{"compound": "InAl3As4", "space_group": "P-43m", "system": "Mg_{i} center, atomically ordered alloy", "method": "DD-RSH-CAM", "remark": "the guest may have taken a host atom's site", "distance from the Mg atom to its nearest neighbour, As (charge 0) [Å]": 2.44}